Computed values

With DFT (r2SCAN), we obtain for an ordered alloy with Be on 1 of 16 Ge sites in germanium (Fd-3m) (Ge15Be (R3m), uncharged cell, stretched in the [111] direction with all other strains free to relax) a transverse strain (perpendicular to the load and to [1-10], at 1% tensile strain) of -0.1 %, a transverse strain (perpendicular to the load and to [1-10], at 2.5% tensile strain) of -0.4 %, a transverse strain (perpendicular to the load and to [1-10], at 5% tensile strain) of -1.0 %, a transverse strain (perpendicular to the load and to [1-10], at 7.5% tensile strain) of -1.5 %, a transverse strain (perpendicular to the load and to [1-10], at 10% tensile strain) of -1.8 % and a transverse strain (perpendicular to the load and to [1-10], at 12.5% tensile strain) of -2.0 %.

Calculations on the aqueous conversion of [Sn(NH3)(OH)(H2O)2]⁺ (distorted seesaw, singlet) to [Sn(NH3)(OH)(H2O)]⁺ (trigonal pyramidal, singlet) (reaction balanced with liquid water) with PBE0-D3(BJ)/SMD//B3LYP-D4 with no outer waters (remark: not checked against measurements) yield a standard Gibbs energy change at 25 °C of 3.9 kJ/mol.

With optB88-vdW//rev-vdW-DF2, we obtain for the reaction HfBr4* + Si* → HfBr3* + SiBr* on Si-terminated HfSi(210) (axes b < c < a) (remark: this method puts whole depositions too far uphill) a reaction energy (each species adsorbed separately) of 0.35 eV.

Calculations on a substitutional Be impurity at the In site (BeIn) in bixbyite indium(III) oxide (charge -1, C1 symmetry, atom: the defect's Be, with 3 O as neighbours) with DFT (r2SCAN) yield an on-site force constant (stiffest axis, with all other atoms held) of 15.6 eV/Å², an on-site force constant (middle axis, with all other atoms held) of 13.3 eV/Å² and an on-site force constant (softest axis, with all other atoms held) of 7.33 eV/Å².

Calculations on the gas-phase reaction MoF5I + HI → MoF4I2 + HF with transition-state theory with Eckart tunneling on CCSD(T)//ωB97X-D3(BJ) (remark: the same calculation in ωB97M-V missed its lab check on rates; its basis overbinds saddles with such heavy atoms, so the barrier is probably too low) yield a log10 of the rate constant in cm³ molecule⁻¹ s⁻¹ (100 °C, high-pressure limit) of -25.4, a log10 of the rate constant in cm³ molecule⁻¹ s⁻¹ (200 °C, high-pressure limit) of -22.8, a log10 of the rate constant in cm³ molecule⁻¹ s⁻¹ (300 °C, high-pressure limit) of -21.1 and a log10 of the rate constant in cm³ molecule⁻¹ s⁻¹ (400 °C, high-pressure limit) of -19.9.

With RPBE on r2SCAN+rVV10 geometries, we obtain for a shorted capacitor of wurtzite Al0.67Sc0.33N (0001) on Ti-ended TiN(111) and under W(110) (8 cation planes thick, ordered alloy with zigzag chains of the rarer cation, rock-salt TiN and bcc W strained to fit the film, abrupt single-domain model, polarized toward the top interface) (remark: not checked against measurements; the bottom electrode is strained by up to 5.6%) an out-of-plane electric field in the film (negative if it opposes the polarization) of 4.3 MV/cm.

Calculations on the band of the O-H stretch of OH bonded to Si (one mode per cell) on amorphous Si2N2O slab bearing 1.7 NH2, 3.4 OH and 3.4 NH per square nanometer of surface (in-plane cell area of 1.2 nm²) with r2SCAN+rVV10 (remark: one small patch, and a learned potential made the glass) yield a mean length of the stretching bonds of 0.963 Å and a Cartesian force constant between the bond's two atoms (along the bond) of 49.6 eV/Å².

Calculations on a metal with a share of the trapped electrons at interstitial H (charge -1; with two electrons trapped on metals) in amorphous multicomponent oxide with In, Ga and Zn cations in a mole ratio of 2:3:1 with LAK ΔSCF on r2SCAN geometries (remark: not checked against measurements; a learned potential made the glass; some sites may ionize in a larger cell; some sites aren't minima in HSE06; some sites include a lasting rearrangement of the glass; most sites are probably less stable than at charge +1) yield a scatter (1σ) of the core-level In 3d binding-energy shift (over 33 sites where that is In) of 0.33 eV.

With hybrid DFT (HSE06), we obtain for the complex formed by antisite Ga on the Zn sublattice and a substitutional Li impurity at the Zn site (GaZn–LiZn) in IGZO (P2/m) (Ga and Zn ordered in rows, charge +1, spin 1/2, about C1 symmetry, nucleus: Ga with 5 O at 1.87 to 2.15 Å, part of the defect, 4.14 Å from the atom with the most spin) a quadrupole coupling eQVzz/h of ⁶⁹Ga of 9.29 MHz, a field-gradient asymmetry η of 0.44 and a net spin on the atom (in its Voronoi cell) of 0.000 electrons.

Calculations on GaAlAs2 (P-4m2) with C on 6.25% of the As sites (1.4×10²¹ cm⁻³) (ordered alloy, periodic array of neutral dopants, at the undoped r2SCAN lattice, no spin-orbit coupling) with HSE06 on r2SCAN geometries (remark: this method missed its lab check) yield a calculated change in the band gap on doping (between the host-like band edges) of -0.094 eV.

With RPBE//r2SCAN+rVV10, we obtain for the reaction SiH2(NHtBu)2 → SiH2(NHtBu)* + NHtBu* (dissociative adsorption) on bare α-Al2O3(0001) (in-plane supercell area of 1.37 nm²) (remark: r2SCAN+rVV10 missed its lab check on barriers; other bonds change too) a reverse barrier of 1.11 eV.

With B2GP-PLYP-D3(BJ)//ωB97X-D3(BJ), we obtain for gaseous VCl3(NHtBu) (name: (tert-butylamido)trichlorovanadium) (remark: not checked against measurements; the double hybrid and the other functionals disagree; spin-contaminated; the ion is at best metastable) an adiabatic ionization energy of 6.76 eV.

With LAK ΔSCF on r2SCAN geometries, we obtain for a Zn atom (with a share of the trapped electrons; neighbours O at 1.96, 2.03 and 2.06 Å; nearest metal Zn at 2.40 Å; 1.92 Å from the defect) at an O vacancy holding one H (charge -1; as H on metal; the missing O was bonded to 1 Ga and 3 Zn; nearest metals Zn at 1.8 Å, Zn at 1.9 Å, Zn at 1.9 Å, Ga at 2.3 Å and Zn at 3.2 Å) in a-Ga-Zn-O (cation ratio Ga:Zn = 1:2) (remark: not checked against measurements; a learned potential made the glass; metals trap two of the electrons, and in HSE06 such forms are almost never as stable as charge +1; without the cell's charged background, about 0.2 eV higher per unit of positive charge) a core-level Zn 2p binding-energy shift (relative to its element's mean in the defect-free film) of -0.25 eV.

With r2SCAN ΔSCF on r2SCAN+rVV10 geometries, we obtain for a C atom (bonded to 3 H and N) of intact adsorbed HNEtMe on CoSi2(111) without adsorbates, its outer trilayer consisting of one Co plane between two Si planes (areal coverage of 0.91 per square nanometer) (remark: not checked against measurements) a core-level C 1s binding-energy shift (relative to C bonded to 3 H and N in gaseous HNEtMe, after adding the adsorbate-free surface's work function) of -0.02 eV, an initial-state part of the C 1s shift (relative to C bonded to 3 H and N in gaseous HNEtMe, after adding the adsorbate-free surface's work function) of 2.21 eV and a final-state (screening) part of the C 1s shift (relative to C bonded to 3 H and N in gaseous HNEtMe, after adding the adsorbate-free surface's work function) of -2.23 eV.

With DFT (PBEsol), we obtain for the Rh2Si-terminated MnP-type RhSi(101) / 7 atomic planes of N-terminated rock-salt TiN(111) / Rh2Si-terminated MnP-type RhSi(101) junction (bottom-up layer order, 4:14:4 surface meshes in the common cell, largest strain 3.8%, in-plane misorientation of close-packed rows 8° between layers 1 and 2 and 8° between layers 2 and 3, crystal axes of the two leads aligned) (remark: the same calculation in r2SCAN missed its lab check; an idealized interface; a lower structure may exist) a work of adhesion (between the lower RhSi and the TiN) of 2.35 J/m².

With r2SCAN+rVV10, we obtain for the band of the rock of CH3 bonded to N (the 2nd highest in wavenumber of 4 such; one mode per cell) at the reacting site after the step SiMe3(NMe2) → SiMe3* + NMe2* on uncovered (110) face of molybdenum (in-plane cell area of 1.1 nm²) (remark: such values missed their lab check in r2SCAN+rVV10; the product may have lower forms) a harmonic wavenumber of 1123 cm-1 and a harmonic wavenumber with D in place of H of 913 cm-1.

Calculations on a 5-atom Zn nanocluster on a single-layer 1T-PtSe2 nanosheet (best structure from the search, no reaction with the substrate) with DFT (PBEsol) (remark: the same calculation in r2SCAN+rVV10 missed its lab check; the flat form isn't level) yield a binding energy per atom against isolated adatoms (positive if bound) of 0.32 eV, an energy to detach one atom as an isolated adatom of 0.59 eV, an energy per atom relative to the bulk metal of 0.89 eV, a binding energy per atom against free atoms (positive if bound) of 0.69 eV and an energy to split into adsorbed clusters of 3 and 2 atoms of 0.86 eV.

With optB86b-vdW, we obtain for an antiparallel bilayer of CdI2-type ZnBr2 on PtSe2 in AbC CbA stacking (anion positions in capital letters, lowest plane first, strained to remove the lattice mismatch) (remark: not checked against measurements; sensitive to the choice of valence shells) an energy relative to AbC AcB stacking of 62.64 meV per unit cell and an interlayer spacing between the facing atomic planes of 3.775 Å.

With RPBE//rev-vdW-DF2, we obtain for NiCl on the Ni-terminated (100) surface of δ-Ni2Si (axes b < a < c) bearing 5.7 Cl atoms per nm² (in-plane cell area 1.05 nm²) (remark: the same calculation in rev-vdW-DF2 missed its lab check on clean surfaces; an adsorbed state may be short-lived) a formation energy (against Ni(s), HCl(g) and H2(g)) of -0.56 eV and a change in adsorption energy from the clean surface (positive if weaker) of 0.46 eV.

With PBEsol on rescaled r2SCAN geometries, we obtain for an added boron atom in amorphous Ta4N5 (in one cell, at the highest saddle of the easiest endless path, with nearby atoms N 1.44, N 1.46, Ta 2.36, Ta 2.39, Ta 2.41, Ta 2.62, Ta 2.77 Å away, without zero-point energy) (remark: not checked against measurements; the chain of hops may not join up in DFT; for H in metallic glasses such barriers are mostly above the measured ones; a learned potential made the glass) an activation energy of permeation (per atom, from α-rhombohedral B) of 2.29 eV.

Calculations on the reaction O-Ti(NMe2)3* + H2O → O-Ti(NMe2)2(OH)* + HNMe2 (co-reactant's ligand exchange; following O-H* + Ti(NMe2)4 → O-Ti(NMe2)3* + HNMe2; the grafted Ti is bonded to one O and one OH of the surface) on hydroxylated hexagonal-phase La2O3 (0001) (OH coverage = 10.0 nm⁻²) (A = 1.20 nm² per surface cell) with r2SCAN+rVV10 (remark: this method missed its lab check on barriers; the barrier may be largely the molecule's release from another site) yield an activation barrier (from the adsorbed state) of 0.17 eV, a transition-state energy (relative to the separated reactants) of -0.57 eV, a reverse barrier (from the adsorbed products) of 0.28 eV and an overall barrier (largest rise from any state to a later one, desorption included) of 0.23 eV.

With HSE06 on r2SCAN geometries, we obtain for a Ga atom (bonded to 4 O; 3.26 Å from the defect) at an O vacancy (charge +2; the missing O was bonded to 2 Ga and 1 Zn; nearest metals Ga at 1.6 Å, Ga at 2.0 Å, Zn at 2.4 Å, Ga at 3.3 Å and Zn at 3.3 Å) in amorphous In-Ga-Zn oxide (In:Ga:Zn = 1:3:6) (remark: such values missed their lab check; a learned potential made the glass; includes a lasting rearrangement of the glass; the sign means little, as η is near 1) a quadrupole coupling C_Q of ⁷¹Ga of 16.4 MHz.

Calculations on the SiH3(NiPr2) adsorption complex on clean Al(111) (0.91 intact molecules per nm²) with r2SCAN+rVV10 yield a shortest bond from adsorbate H to surface Al of 2.06 Å and a largest change in Si-H bond length on adsorption of 0.041 Å.

With r2SCAN+rVV10, we obtain for Al-substituted Pbca ZrO2 (antipolar orthorhombic), Al/(all cations) = 12.5%, compensating O vacancy site fraction = 3.12% (in-plane cell vectors of the polar phase's (001) plane scaled by +2% biaxial strain, own orientation of lowest energy, one special quasi-random Zr28Al4O62 cell) an effective coordination number of Al of 5.0, a mean bond length of Al of 1.914 Å, an effective coordination number of Zr of 6.5, a mean bond length of Zr of 2.152 Å, an effective coordination number of O of 3.2 and a mean bond length of O of 2.112 Å.